DFT results

[rev-vdW-DF2] TaPtSe4 (C2/c, no. 15): average volume per atom = 22.5 Å³/atom
[HSE] Li3AsO4 (P-43n), -3% biaxial strain in the (001) plane: mass density = 3.373 g/cm³, average distance from each atom to its closest neighbor = 1.798 Å, d_min(As–first shell) = 1.691 Å, maximum first-shell As–neighbour separation r_max = 1.691 Å, out-of-plane strain normal to (001) = 1.983 %; vs expt.: unstrained Li3AsO4 (orthorhombic, Pnma): density = 3.07 g/cm³
[vdW-DF-cx] Mn2Mo3Pt2Ni3 (P4/mmm, no. 123), (110) plane strained biaxially by +2%: DOS within ~0.2 eV of EF = 0.894 states/eV per atom, spin polarisation of the electronic states near the Fermi level = -6.67 %, largest local magnetic moment (spin contribution) = 3.263 μB
[r²SCAN] InGe3O6H3 (R3m, no. 160): theoretical bandgap energy = 2.49 eV
[r2SCANh] Mg2Cd5S5Se2 (Cm, no. 8): theoretical direct band gap = 2.275 eV, median of the optical transition energies = 6.856 eV
[MS1] Ti3Cr2C2N3 (I4mm, no. 107) (remark: doubtful: it includes the strain energy of another functional's geometry): formation energy per atom = -0.99 eV atom⁻¹
[HSE] Sc2CdGeO5 (P3m1, no. 156), lattice parameters set to Sc2ZnGeO5 values: strong-absorption onset (α = 10 μm⁻¹) = 3.242 eV, reflectivity at 589 nm = 17.84 %, optical constant n at 589 nm = 2.463, optical constant k at λ = 589 nm = 0.000, optical constant n at 193 nm = 2.820, optical constant k at λ = 193 nm = 1.418
[r²SCAN] MoPt5Cu4 (P4/mmm, no. 123): elastic tensor component C33 = 259.8 GPa, elastic tensor component C44 = 110.8 GPa, Poisson's ratio (Hill) = 0.332, longitudinal acoustic velocity (polycrystalline average) = 4.601 km s⁻¹, transverse sound velocity vt of the polycrystalline aggregate = 2.307 km s⁻¹, Debye temperature (elastic) = 321.2 K
[optB86b-vdW] Sc2PSe (Pmmn, no. 59), lattice parameters set to Sc2AsSe values: DOS within ~0.2 eV of EF = 0.374 states/eV per atom
[AM05] Sr3Rh7Cu2 (R-3m, no. 166) (remark: doubtful: it includes the strain energy of another functional's geometry): formation energy per atom = -0.08 eV atom⁻¹
[GGA-PBEsol] YFeIn (C2/m): formation energy per atom = -0.24 eV atom⁻¹
[PBEsol+SOC] V3S2Se4 (P3m1, no. 156): DOS within ~0.2 eV of EF = 0.501 states/eV per atom, largest local magnetic moment (spin contribution) = 0.798 μB, maximum absolute m_orb over all atomic sites = 0.020 μB
[GGA-PBEsol] CaLiGa3 (I-4m2, no. 119), under uniaxial strain of -4.5% in the [100] direction: DOS within ~0.2 eV of EF = 0.349 states/eV per atom, E_strain = 8.052 meV/atom, uniaxial tensile stress (negative in compression) = -2.808 GPa
[TM] Cr2Mn3Al (P4/mmm), +1.5% biaxial strain in the (100) plane, other dimensions held: DOS within ~0.2 eV of EF = 0.596 states/eV per atom, ⟨σ∥⟩ (tension positive) = 10.41 GPa
[MACE-MPA-0 (machine-learned potential)] InBiS2 (C2/c): formation energy per atom = -0.36 eV atom⁻¹
[r²SCAN] SrPbSn2O6 (I-42m, no. 121), (100) plane strained biaxially by +1.5%: theoretical direct band gap = 2.442 eV